First-principles data

Formula	Case	Theory	Remark	(2+/+) CTL above the VBM [eV]	(2+/+) CTL below the CBM [eV]
rutile TiO2	O vacancy, N↑ − N↓ equivalent to 0 μB at q = +2 and 1 μB at q = +1	HISS	depends on the cell's size; this method missed its lab check	3.34	0.81